DFT results

Within HSE06@PBE, Al3P2As (space group Imm2) (+2.4% biaxial strain in the (001) plane, other dimensions held) is found to have a computed VBM–CBM gap of 2.12 eV. H$_{4}$HfZr (space group Fd$\bar{3}$m) was studied in r²SCAN, where its density of states N(E) averaged over approximately E$_{F}$ ± 0.4 eV equals 0.334 states/eV per atom and its energy relative to the ordered R$\bar{3}$m structure equals 4.202 meV/atom. Within PBEsol, MgO$_{3}$Zn$_{2}$ (space group I$\bar{4}$m2) ((100) plane strained biaxially by +1%, remaining dimensions unchanged) is found to have an E$_{strained}$ − E$_{unstrained}$ of 2.002 meV/atom and a half-trace of the in-plane stress tensor (compression negative) of 2.966 GPa. LiNaSe (space group F$\bar{4}$3m) ((001) plane strained biaxially by -1.5%) was studied in PET-OMAD-S+D3(BJ) (machine-learned potential), where its E$_{strained}$ − E$_{unstrained}$ equals 1.875 meV/atom and its half-trace of the in-plane stress tensor (compression negative) equals -0.970 GPa.